DFT results

Q: What does PET-MAD-S 1.6 (machine-learned potential) give for tetragonal SrLaAu4Sn4 [P4mm, no. 99] ((1,1) superlattice)?
A: The atomic volume is 25 Å³/atom.

Q: What does OFR2 give for monoclinic MgHfNbC [P2/m, no. 10] ((1,1) superlattice)?
A: The atomic volume is 17 Å³/atom.